Calculated properties

According to r2SCAN molecular dynamics, one impact of a neutral 25 eV Xe atom on bare (100) face of Si with tilted dimers in p(2×2) periodicity (normal incidence, aimed 0.1 Å from the topmost Si atom, impact parameters 0.10 Å to top-layer Si and 1.82 Å to Si lying 1.4 Å below the top, slab temperature 0 K) (remark: the slab is thin for this impact; one trajectory, not a mean) has a total kinetic energy of the atoms remaining at the end of the 593 fs trajectory of 4.82 eV, a change in potential energy ΔU at the end of the trajectory, t = 593 fs of 8.79 eV and a cumulative energy removed by heat-bath damping at the end of the run (t = 593 fs) of 7.83 eV.